## m-HfO<sub>2</sub>, Nb-on-Hf substitution paired with a F interstitial, charge -1, spin 1/2, about C1 symmetry, nucleus: Nb with 7 O at 2.02 to 2.35 Å and 1 F at 2.50 Å, part of the defect and with the most spin
DD-PBE0 on HSE06 geometries results
remark: not checked against measurements
quadrupole coupling eQVzz/h of ⁹³Nb: 80.6 MHz